{"formula": "C4Br4S3", "sg": "No. 2", "xc": "HSE06+D3", "calculated smallest valence-to-conduction band gap at the same k-point [eV]": 2.777}